Computed values

Task: estimate the TPSS result for ordered Ti0.5Zr0.5In0.5Ga0.5 (P4mm, tetragonal).
Answer: atomic volume 19 Å3/atom

Q: What does HSE06 give for Ga2S2Te (Cc, monoclinic) (uniaxially strained by +1.5% along [100])?
A: The lowest zone-center optical phonon frequency (negative if imaginary) is 55.28 cm⁻¹.

Task: estimate the PET-OMat-S (machine-learned potential) result for Al2As2GaSb (I-4m2, tetragonal).
Answer: lowest zone-center optical phonon frequency (negative if imaginary) 64.97 cm⁻¹, isotropic average of the lattice thermal conductivity tensor at 300 K 26.10 W m-1 K-1, lattice contribution to the thermal conductivity normal to the c axis at 300 K 29.05 W m-1 K-1 and average κ_L at 300 K (isotopically pure) 26.48 W m-1 K-1

Q: What does LDA give for SnGe4C (I-4m2) (at 2 GPa)?
A: The mean density of states in a window of roughly ±0.2 eV centred on E_F is 0.153 states/eV per atom.